Calculated properties

According to PBEsol, CaSnPb3S5 (space group Imm2) has a formation energy of -0.9 eV per atom.

According to SCAN, TiCoPtAl (space group I-4m2) (remark: doubtful: it includes the strain energy of another functional's geometry) has a formation energy of -1.0 eV per atom.

At the r2SCAN+D3(BJ)-ATM level, Mg2Al2S2Se3 (space group P-3m1) shows a formation energy of -1.4 eV per atom.

According to LDA+SOC, CsAlSe2 (space group Ama2) (remark: doubtful: it includes the strain energy of another functional's geometry) has a formation energy of -1.1 eV per atom.

According to rev-vdW-DF2, Ti3C2 (space group R-3m) (remark: doubtful: it includes the strain energy of another functional's geometry) has a formation energy of -0.8 eV per atom.

According to SevenNet-0 (machine-learned potential), MnIr7 (space group Fm-3m) (remark: not the ground state) has a formation energy of -0.1 eV per atom.

According to LDA, InSbSe2 (space group P4/mmm) (remark: doubtful) has a formation energy of -0.3 eV per atom.

At the rev-vdW-DF2 level, TiCu2Pt2 (space group I4/mmm) shows a formation energy of -0.3 eV per atom.

According to rSCAN, Co2SnSi2 (space group P-3m1) (remark: doubtful: it includes the strain energy of another functional's geometry) has a formation energy of 0.0 eV per atom.

According to r2SCAN, Tl2SeBr6 (space group I4/m) has a formation energy of -0.7 eV per atom.

At the optB88-vdW level, CaCu4P2 (space group R-3m) shows a formation energy of -0.4 eV per atom.

According to HSE06, Ta2Nb2AsBi3 (space group Pmm2) has a formation energy of 0.1 eV per atom.

According to HSE06, In2CO (space group I-42d) has a formation energy of -0.2 eV per atom.

At the PBEsol level, K3OI (space group Pm-3m) shows a formation energy of -1.3 eV per atom.

According to r2SCAN+D3(BJ)-ATM, Lu2C (space group P-3m1) has a formation energy of -0.5 eV per atom.

At the HSE06 level, Ta5Pt (space group C2/m) shows a formation energy of -0.3 eV per atom.